Computed values

compound, space group, system, method, remark, result, observed
MnCoAlSi, No. 216, uniaxial [111] strain of +1.5%, r2SCAN, -, avg. Fermi velocity v_F 3.457 10⁵ m/s, -
Ge, No. 194, -, r2SCAN, doubtful, avg. Fermi velocity v_F 13.35 10⁵ m/s, -
L12 Ag3Au, -, -, rSCAN, doubtful, avg. Fermi velocity v_F 11.45 10⁵ m/s, -
EuO, Fm-3m, "+1% uniaxial strain along [111], other dimensions held", PBE, -, avg. Fermi velocity v_F 1.345 10⁵ m/s; maximum local spin moment 6.576 μ_B; E_strained − E_unstrained 0.559 meV atom⁻¹; stress along the uniaxial loading direction (positive for tension) 1.705 GPa, "unstrained EuO (rock salt, Fm-3m): ordered moment 6.9 μB (for Eu)"